First-principles data

PET-MAD-S 1.6+D3(BJ) (machine-learned potential) run on GaBN2 (P-4m2) finished: minimum optical phonon frequency ω_min at the Γ point (imaginary modes negative) = 345.7 1/cm
PBEsol run on ordered Sc0.5Al0.5N (R-3m) finished: minimum optical phonon frequency ω_min at the Γ point (imaginary modes negative) = 216.9 1/cm
PET-OMat-S+D3(BJ) (machine-learned potential) run on C5H5NO3S (P21/c), at 4 GPa finished: minimum optical phonon frequency ω_min at the Γ point (imaginary modes negative) = 49.71 1/cm
PET-OMat-S+D3(BJ) (machine-learned potential) run on TiSn4S8Se2 (C2/m) finished: minimum optical phonon frequency ω_min at the Γ point (imaginary modes negative) = -89.83 1/cm
PBEsol run on Mg2SnS4 (I-42m) finished: minimum optical phonon frequency ω_min at the Γ point (imaginary modes negative) = 99.13 1/cm, mean clamped-ion dielectric constant = 4.766, zero-frequency electronic refractive index (directional average) = 2.183, birefringence Δn (n_e − n_o) = 0.055
PET-MAD-S 1.6 (machine-learned potential) run on Ag2HgSiS2Se2 (C2) finished: minimum optical phonon frequency ω_min at the Γ point (imaginary modes negative) = 21.86 1/cm
PBEsol+D3(BJ) run on AgBGe4N4 (P-43m) finished: minimum optical phonon frequency ω_min at the Γ point (imaginary modes negative) = -74.44 1/cm
Stillinger-Weber (force field) run on Cd4S2SeTe (P3m1), ε_[0001] = -3%, uniaxial finished: minimum optical phonon frequency ω_min at the Γ point (imaginary modes negative) = 48.52 1/cm